{"compound": "reaction Ru(acac)2(CO)2* → Ru(CH3C(O)CHC(CH2)O)(acac)(CO)2* + H* on Ru(0001) precovered with 1.3 acac per nm²", "system": "1.59 nm² cell, acac: acetylacetonate", "method": "optB88-vdW//rev-vdW-DF2", "remark": "the same calculation in rev-vdW-DF2 missed its lab check on clean surfaces' barriers; the barrier may be too high, as the path starts above the reactants' lowest state; any barrier to entering the layer is left out", "energy of the transition state relative to the gas-phase reactant [eV]": -2.39}
{"compound": "dissociation of adsorbed C2H4 into adsorbed CH2CH and H on O-precovered Mo(110) (8.0 O atoms per nm²)", "system": "1.12 nm² surface supercell", "method": "rev-vdW-DF2", "remark": "this method missed its lab check on clean surfaces' barriers; the layer rearranges into a higher form than its reference, and a lower one may exist; any barrier to entering the layer is left out", "energy of the transition state relative to the gas-phase reactant [eV]": -0.55}
{"compound": "reaction Rh(cod)(Cp)* → Rh(cod)* + (Cp)* on Rh(111) precovered with 3.8 NH per nm²", "system": "1.57 nm² cell, cod: 1,5-cyclooctadiene", "method": "r²SCAN+rVV10//rev-vdW-DF2", "remark": "the same calculation in rev-vdW-DF2 missed its lab check on clean surfaces' barriers; any barrier to entering the layer is left out; only an estimate, as no saddle converged; the slab's lower magnetic state isn't used", "energy of the transition state relative to the gas-phase reactant [eV]": -0.48}
{"compound": "TiI4(ads) → TiI3(ads) + I(ads) on TiSi2(111) (C54 phase, Si termination, Ti precoverage 17.6 nm⁻²)", "system": "1.36 nm² surface supercell", "method": "RPBE//rev-vdW-DF2", "energy of the transition state relative to the gas-phase reactant [eV]": -4.46}